DFT results

DFT (r2SCAN) predicts that Mg₂CdZnSe₄ (Cm) has an average distance from Se to its 4 nearest neighbors of 2.567 Å.
HISS gives HfV₃P₂ (I4mm) a near-Fermi-level density of states (DOS, window half-width ≈ 0.2 eV) of 0.411 states/eV per atom.